DFT results

Compound; Symmetry; Case; Functional; me* [m_e]; lab value
rhombohedral InGa2AlO6; R3; +1% equibiaxial strain in (0001); PW91; 0.22; -
orthorhombic PbMn2SeTe2; Imm2; -; DFT (r2SCAN); 1.15; -
rhombohedral Ge2O3H2; R-3; -; rev-vdW-DF2; 1.06; -
monoclinic CdMnTe2; Cm; uniaxial strain ∥ [100]: +3%; DFT (PBE); 0.14; -
rutile-type SiO2; -; -; DFT (r2SCAN); 0.44; SiO2 (amorphous): electron mass 0.5 m_e (film, tunnelling effective mass, thermally grown thin oxide, Fowler-Nordheim tunnelling)
tetragonal Y2AgCuCl8; P-4; -; DFT (PBEsol); 1.28; -
wurtzite CdTe; P63mc; -; DFT-LDA; 0.06; CdTe (F-43m): electron mass 0.096 m_e (298 K, density-of-states)
TiO2; Fd-3m; at 3 GPa; MS2; 0.97; TiO2 (anatase, I41/amd) at ambient pressure: electron mass 1 m_e (approximate)